DFT results

## hexagonal CoNiP in P$\bar{6}$2m
PET-OMat-S (machine-learned potential) results
mean atomic volume: 10.8 Å³/atom